Simulation summary

| formula | space group | functional | real part of the relative permittivity at 633 nm | imaginary permittivity ε″ at 633 nm |
|---|---|---|---|---|
| Ba₅MgZn₄ | P4/mmm, no. 123 | r2SCAN | -3.1 | 13 |
| AgSe2 | Pa-3 | r2SCAN | 3.1 | 2.2 |
| NaPb3 | Pm-3m | r2SCAN | -32 | 18 |
| Ti₃MoCo₂ | P4/mmm, no. 123 | r2SCAN | 5.1 | 28 |
| Y8GeSe3S3 | R-3m | r2SCAN | -1.6 | 6.2 |
| Cu₇Ag | C2/m, no. 12 | r2SCAN | -11 | 7.6 |
| Zr₂TiBi | P4/mmm, no. 123 | r2SCAN | 7.6 | 22 |
| Sr2Ga5Al3 | P-4m2 | r2SCAN | 5.2 | 29 |
| La6SiP2S3 | C2/m | r2SCAN+rVV10 | 4.2 | 4.2 |
| MnFe₂Pt | I4/mmm, no. 139 | r2SCAN | 4.0 | 27 |
| V₄C₃ | R3̄m, no. 166 | r2SCAN | -1.2 | 25 |
| Mg5RhPd6 | Immm | r2SCAN | -11 | 20 |
| Ba₂LaPd₄Sn₃ | P4̄m2, no. 115 | r2SCAN | -1.0 | 11 |
| BaPdZnSn₂ | I4̄m2, no. 119 | r2SCAN | 6.0 | 17 |
| Pt12CuZn3 | P4/mmm | r2SCAN | -13 | 22 |
| Ti2RuCu | P4/mmm | r2SCAN | 6.8 | 21 |